Simulation summary

compound, system, functional, remark, result
non-crystalline Hf2Si2N2O5, "F at the O position (F_O), average over sites, Fermi level at the valence band maximum, referenced to the F2 and O2 molecules", DFT-r2SCAN, the same calculation in HSE06 failed its lab check in oxides; a learned potential made the glass, defect formation energy E_f in the +1 charge state -1.55 eV; defect formation energy E_f in the 0 charge state 1.54 eV; defect formation energy E_f in the -1 charge state 4.19 eV
non-crystalline Al32.7Mg6.1Si2O59.2, -, r²SCAN+rVV10, a learned potential made the glass, electronic dielectric constant εel 2.76; static dielectric constant (electronic + ionic) 9.07
non-crystalline Ta16Si8.6Hf6.1O69.3, -, r²SCAN+rVV10, a learned potential made the glass; this method failed its lab check; its conductivities tend to be low, harmonic (Allen-Feldman) thermal conductivity at 600 K 0.743 W/m·K
non-crystalline AsSeS (atomic ratio As:Se:S = 10:76:14), -, r²SCAN+rVV10, a learned potential made the glass; its conductivities tend to be high, Cahill minimum lattice thermal conductivity at 300 K 0.24 W/m·K; Cahill–Pohl κ_min in the high-temperature limit 0.24 W/m·K; compressional wave velocity 2.04 km s⁻¹; transverse sound velocity 1.09 km s⁻¹
non-crystalline Sn25.9Zn8Ga2.6O63.6, -, r²SCAN+rVV10, a learned potential made the glass, phonon heat capacity Cv(500 K) in the harmonic approximation 0.465 J g⁻¹ K⁻¹; phonon heat capacity Cv(600 K) in the harmonic approximation 0.480 J g⁻¹ K⁻¹
a-CoFeHfB (atomic ratio Co:Fe:Hf:B = 47:13:13:27), -, DFT-r2SCAN, a learned potential made the glass, phonon heat capacity Cv(500 K) in the harmonic approximation 0.381 J g⁻¹ K⁻¹; phonon heat capacity Cv(600 K) in the harmonic approximation 0.389 J g⁻¹ K⁻¹
"non-crystalline Hf–La–Al–O–N (19.4 at.% Hf, 13.2 at.% La, 6.2 at.% Al, 48.4 at.% O and 12.9 at.% N)", -, r²SCAN+rVV10, a learned potential made the glass; this method failed its lab check; its conductivities tend to be low, harmonic (Allen-Feldman) thermal conductivity at 100 K 0.387 W/m·K; harmonic (Allen-Feldman) thermal conductivity at 150 K 0.521 W/m·K; harmonic (Allen-Feldman) thermal conductivity at 200 K 0.621 W/m·K; harmonic (Allen-Feldman) thermal conductivity at 250 K 0.693 W/m·K; harmonic (Allen-Feldman) thermal conductivity at 400 K 0.808 W/m·K; harmonic (Allen-Feldman) thermal conductivity at 500 K 0.844 W/m·K
non-crystalline GeSbTe (atomic ratio Ge:Sb:Te = 36:32:32), -, r²SCAN+rVV10, a learned potential made the glass, phonon heat capacity Cv(500 K) in the harmonic approximation 0.232 J g⁻¹ K⁻¹; phonon heat capacity Cv(600 K) in the harmonic approximation 0.233 J g⁻¹ K⁻¹
amorphous Si74Mg18B8 oxynitride with 15% N, -, r²SCAN+rVV10, a learned potential made the glass; the cells have voids, phonon heat capacity Cv(500 K) in the harmonic approximation 1.00 J g⁻¹ K⁻¹; phonon heat capacity Cv(600 K) in the harmonic approximation 1.07 J g⁻¹ K⁻¹
non-crystalline Zr23.1Sr15.4O61.5, -, r²SCAN+rVV10, a learned potential made the glass; this method failed its lab check; its conductivities tend to be low, harmonic (Allen-Feldman) thermal conductivity at 600 K 0.896 W/m·K
amorphous Fe62B33Ni5, -, DFT-r2SCAN, a learned potential made the glass, phonon heat capacity Cv(100 K) in the harmonic approximation 0.223 J g⁻¹ K⁻¹; phonon heat capacity Cv(150 K) in the harmonic approximation 0.334 J g⁻¹ K⁻¹; phonon heat capacity Cv(200 K) in the harmonic approximation 0.409 J g⁻¹ K⁻¹; phonon heat capacity Cv(250 K) in the harmonic approximation 0.459 J g⁻¹ K⁻¹; phonon heat capacity Cv(300 K) in the harmonic approximation 0.493 J g⁻¹ K⁻¹; phonon heat capacity Cv(400 K) in the harmonic approximation 0.535 J g⁻¹ K⁻¹
non-crystalline Si16.1Al14.7Zr5O64.2, -, r²SCAN+rVV10, a learned potential made the glass, Cahill minimum lattice thermal conductivity at 300 K 1.1 W/m·K; Cahill–Pohl κ_min in the high-temperature limit 1.4 W/m·K; compressional wave velocity 6.17 km s⁻¹; transverse sound velocity 3.58 km s⁻¹
amorphous Hf53La47 oxide, -, r²SCAN+rVV10, a learned potential made the glass, density (d) 7.709 g/cm³; modulus of elasticity 104.453 GPa; avg. CN of cations 6.495; bond length averaged over all bonds 2.302 Å; formation energy -3.755 eV atom⁻¹
non-crystalline InGeSe (atomic ratio In:Ge:Se = 18:27:55), -, r²SCAN+rVV10, a learned potential made the glass, density (d) 5.083 g/cm³; modulus of elasticity 28.852 GPa; mean coordination number ⟨r⟩ 3.203; bond length averaged over all bonds 2.586 Å; formation energy -0.325 eV atom⁻¹
non-crystalline Ba15.4B12.6Si12.6O59.4, -, r²SCAN+rVV10, a learned potential made the glass, mean Born charge of B 2.10 e; mean Born charge of Ba 2.63 e; mean Born charge of O -1.77 e; mean Born charge of Si 3.07 e
non-crystalline SiN1.333, Pt at the Si position (Pt_Si), DFT-HSE06, this method failed its lab check in oxides; a learned potential made the glass; the carrier often lies away from the defect, standard deviation of the (+1/0) charge transition level above the VBM across sites 0.31 eV; standard deviation of the (+1/-1) charge transition level above the VBM across sites 0.30 eV